formula	space group	functional	result
In4Sn3O12	P-1	hybrid DFT (HSE06)	total magnetic moment per atom 0.0 μ_B/atom
Ti2MoIn	Fm-3m, #225	r2SCAN, with faces that a learned potential relaxed and DFT didn't	E_f (5 nm NP, from slabs relaxed by MLIP, not DFT) 0.100 eV/atom
Sc2Rh5Te	Pbam	DFT (r2SCAN)	E_f -0.8 eV/atom
Nowotny phase Nb5Si3N	-	DFT (r2SCAN)	bulk modulus 217 GPa